[MACE-MPA-0 (machine-learned potential)] Sc2Te [#129]: Voigt–Reuss–Hill shear modulus = 27.87 GPa, aggregate Young's modulus Y (VRH) = 68.88 GPa, C11 = 85.97 GPa, C12 = 40.80 GPa, C13 = 29.71 GPa, C33 = 45.48 GPa
[SevenNet-0 (machine-learned potential)] YGaO2Se [#99]: Voigt–Reuss–Hill shear modulus = 35.93 GPa, aggregate Young's modulus Y (VRH) = 94.53 GPa, C11 = 151.4 GPa, C12 = 76.11 GPa, C13 = 45.85 GPa, C33 = 136.9 GPa
[PET-OMat-S (machine-learned potential)] Ti2ZnSn [I-4m2]: Voigt–Reuss–Hill shear modulus = 41.27 GPa, aggregate Young's modulus Y (VRH) = 109.5 GPa, C11 = 149.6 GPa, C12 = 128.0 GPa, C13 = 52.97 GPa, C33 = 183.7 GPa
[PET-MAD-S 1.6 (machine-learned potential)] In4NP2Bi [#156]: Voigt–Reuss–Hill shear modulus = 17.24 GPa, aggregate Young's modulus Y (VRH) = 47.28 GPa, C11 = 84.00 GPa, C12 = 48.11 GPa, C13 = 43.78 GPa, C33 = 114.9 GPa
[SevenNet-0 (machine-learned potential)] Mo3Ru4Al [#65]: Voigt–Reuss–Hill shear modulus = 30.01 GPa, aggregate Young's modulus Y (VRH) = 86.80 GPa, Poisson's ratio ν_H in the Hill approximation = 0.446, aggregate compressional wave velocity V_P = 5.538 km s⁻¹, shear sound speed (polycrystalline) = 1.725 km s⁻¹, Debye characteristic temperature from elastic data = 238.2 K
[PET-OMAD-S (machine-learned potential)] CaZn5O6 [#21]: Voigt–Reuss–Hill shear modulus = 31.51 GPa, aggregate Young's modulus Y (VRH) = 87.41 GPa, Poisson's ratio ν_H in the Hill approximation = 0.387, aggregate compressional wave velocity V_P = 5.778 km s⁻¹, shear sound speed (polycrystalline) = 2.482 km s⁻¹, Debye characteristic temperature from elastic data = 359.5 K
[DFT (PBEsol)] Rb2KTlI4 [#10]: Voigt–Reuss–Hill shear modulus = 5.79 GPa, aggregate Young's modulus Y (VRH) = 15.10 GPa, Poisson's ratio ν_H in the Hill approximation = 0.305, aggregate compressional wave velocity V_P = 2.207 km s⁻¹, shear sound speed (polycrystalline) = 1.169 km s⁻¹
[PET-OMAD-S (machine-learned potential)] NaRbAu2 [#123]: Voigt–Reuss–Hill shear modulus = 9.45 GPa, aggregate Young's modulus Y (VRH) = 24.77 GPa, C11 = 25.01 GPa, C12 = 21.19 GPa, C13 = 13.60 GPa, C33 = 53.60 GPa
[vdW-DF2] YSn3Sb4 [#221] (remark: doubtful): Voigt–Reuss–Hill shear modulus = 13.63 GPa, aggregate Young's modulus Y (VRH) = 36.65 GPa, Poisson's ratio ν_H in the Hill approximation = 0.344
[PET-OMat-S+D3(BJ) (machine-learned potential)] NaCaAsO4 [I-4]: Voigt–Reuss–Hill shear modulus = 10.38 GPa, aggregate Young's modulus Y (VRH) = 28.58 GPa, C11 = 62.62 GPa, C12 = 37.78 GPa, C13 = 31.73 GPa, C33 = 37.90 GPa
[PET-OMAD-S (machine-learned potential)] In3Al3N5Sb [#8]: Voigt–Reuss–Hill shear modulus = 45.71 GPa, aggregate Young's modulus Y (VRH) = 121.4 GPa, ω_max(Γ) of the simulation cell = 715.2 cm^-1, Poisson's ratio ν_H in the Hill approximation = 0.328, aggregate compressional wave velocity V_P = 5.587 km s⁻¹, shear sound speed (polycrystalline) = 2.827 km s⁻¹
[PET-OMAD-S (machine-learned potential)] GaAl2BAs4 [#156]: Voigt–Reuss–Hill shear modulus = 40.22 GPa, aggregate Young's modulus Y (VRH) = 102.5 GPa, C11 = 127.0 GPa, C12 = 53.15 GPa, C13 = 36.29 GPa, C33 = 178.0 GPa